Simulation summary

B1WC run on ordered In0.4Al0.2Ga0.4As0.8Sb0.2 (space group #8) (remark: doubtful: it includes the strain energy of another functional's geometry) finished: excess enthalpy over a mechanical mixture of Imm2 In2Ga3As4Sb and Imm2 In2Al3As4Sb = -2.293 meV per atom